Computed values

| Crystal | Symmetry | Case | Method | Result | measured |
|---|---|---|---|---|---|
| TaRuCu₂ | #123 | - | DFT (PBE) | ρ_calc 12.16 g/cm^3; ⟨d_NN⟩ 2.616 Å; cell length a 3.700 Å; lattice constant c 4.081 Å; average of the 12 shortest interatomic distances from the Cu site 2.708 Å | - |
| L12 Nb₃Si | - | - | DFT (PBE) | ρ_calc 7.581 g/cm^3; ⟨d_NN⟩ 2.875 Å; cell length a 4.066 Å; average of the 12 shortest interatomic distances from the Nb site 2.875 Å | a = 4.211 Å (cubic, Cu3Au type); Nb3Si (hexagonal): density = 7.8 g/cm³ |
| Hf₂WPtSi₄ | #6 | - | DFT (PBE) | ρ_calc 10.76 g/cm^3; ⟨d_NN⟩ 2.518 Å; cell length a 5.201 Å; b-axis lattice constant 3.701 Å; lattice constant c 6.923 Å; angle between the a and c axes of the conventional cell 100.8 ° | - |
| CsLiMn₃O₆ | #5 | - | DFT (PBEsol) | ρ_calc 4.720 g/cm^3; ⟨d_NN⟩ 1.976 Å; cell length a 5.578 Å; b-axis lattice constant 8.385 Å; lattice constant c 6.130 Å; angle between the a and c axes of the conventional cell 100.5 ° | - |
| Li₂PtGa | #216 | -3% biaxial strain in the (110) plane | DFT (PBEsol) | ρ_calc 8.857 g/cm^3; ⟨d_NN⟩ 2.517 Å; shortest center-to-vertex distance in the Pt coordination polyhedron 2.534 Å; first-shell Pt bond distance (max.) 2.608 Å; ε_⊥ (normal to the (110) plane) 2.044 % | - |
| WMo2 | Fmmm | - | DFT (PBE) | ρ_calc 13.05 g/cm^3; ⟨d_NN⟩ 2.743 Å; cell length a 3.170 Å; b-axis lattice constant 4.482 Å; lattice constant c 13.46 Å; average of the 8 shortest interatomic distances from the W site 2.747 Å | - |
| Sn4Se3S5 | Cm | - | PBE+D3(BJ) | ρ_calc 5.089 g/cm^3; ⟨d_NN⟩ 2.620 Å; cell length a 12.92 Å; b-axis lattice constant 7.466 Å; lattice constant c 5.901 Å; angle between the a and c axes of the conventional cell 90.28 ° | - |
| Ge₇C | #8 | - | DFT (PBEsol) | ρ_calc 5.474 g/cm^3; ⟨d_NN⟩ 2.226 Å; cell length a 12.64 Å; b-axis lattice constant 3.815 Å; lattice constant c 6.646 Å; angle between the a and c axes of the conventional cell 99.96 ° | - |
| In₃GaSe₄ | #121 | - | DFT (PBEsol) | ρ_calc 5.931 g/cm^3; ⟨d_NN⟩ 2.670 Å; cell length a 7.919 Å; lattice constant c 6.519 Å; average of the 2 shortest interatomic distances from the Se site 2.528 Å | - |
| 6H-GeC | - | started as P63mc | DFT (r2SCAN) | ρ_calc 5.902 g/cm^3; ⟨d_NN⟩ 1.976 Å; cell length a 3.226 Å; lattice constant c 15.85 Å; minimum nearest-neighbour distance for Ge 1.976 Å | - |
| CdI2-type PtSe₂ | - | - | PBE+D3(BJ) | ρ_calc 9.879 g/cm^3; ⟨d_NN⟩ 2.526 Å; cell length a 3.773 Å; lattice constant c 4.813 Å; average of the 3 shortest interatomic distances from the Se site 2.526 Å | density = 9.53 g/cm³, a = 3.728, c = 5.081 Å (Cd(OH)2 type, 293 K, X-ray powder diffraction) |
| RbW₂O₆ | #227 | +1.6% biaxial strain in the (001) plane | DFT-LDA | ρ_calc 6.665 g/cm^3; ⟨d_NN⟩ 2.062 Å; shortest center-to-vertex distance in the O coordination polyhedron 1.917 Å; first-shell O bond distance (max.) 1.938 Å; ε_⊥ (normal to the (001) plane) -1.203 % | - |
| Sc₂GaAlO₆ | #8 | - | DFT (PBE) | ρ_calc 4.113 g/cm^3; ⟨d_NN⟩ 1.913 Å; cell length a 12.26 Å; b-axis lattice constant 3.205 Å; lattice constant c 5.842 Å; angle between the a and c axes of the conventional cell 95.96 ° | - |
| GaAlN2 | P3m1 | P3m1 order with 17% unlike pairs | DFT (PBEsol) | ρ_calc 4.744 g/cm^3; ⟨d_NN⟩ 1.912 Å; cell length a 3.147 Å; lattice constant c 15.27 Å | - |
| NaCa₂Sb₃O₁₀ | #123 | - | DFT (PBE) | ρ_calc 4.535 g/cm^3; ⟨d_NN⟩ 2.087 Å; cell length a 3.907 Å; lattice constant c 15.08 Å; mean distance between the Sb site and its first-shell neighbors 1.984 Å | - |
| ZrCr₃B₂ | #191 | - | DFT (PBE) | ρ_calc 6.480 g/cm^3; ⟨d_NN⟩ 2.294 Å; cell length a 4.860 Å; lattice constant c 3.367 Å; average of the 4 shortest interatomic distances from the Cr site 2.192 Å | - |